PBE0@PBE predicts that monoclinic AlGaB2N4 (#8) (under uniaxial strain of -3% in the [001] direction) has a calculated direct gap Eg,dir of 6.156 eV. PBE gives trigonal ordered In0.25Ga0.75P (#156) a K0 of 70 GPa. PBEsol+D3(BJ)+U gives tetragonal ordered Zn0.5Cd0.5Te (#115) a minimum optical phonon frequency ω_min at the Γ point (imaginary modes negative) of 37.79 1/cm. rev-vdW-DF2 predicts that h-BN (P63/mmc) (-2% uniaxial strain along [11-20]) has an energy relative to the unstrained structure of 9.706 meV/atom and a uniaxial stress (tension positive) of -17.47 GPa. MACE-MPA-0 (machine-learned potential) predicts that tetragonal ZrWS4 (#82) has a V/N of 27 Å³ per atom. PBE predicts that orthorhombic TiTaSi2 (#47) has a minimum optical phonon frequency ω_min at the Γ point (imaginary modes negative) of -58.15 1/cm. PBEsol gives monoclinic BiAlScLaO6 (#6) (cell parameters taken from LaScTiBiO6) a calculated direct gap Eg,dir of 2.072 eV. HSE06 gives Cd3MnAs2I2 (P3m1) (+2% uniaxial strain along [1-100]) a net spin moment of 0.6 Bohr magnetons per atom.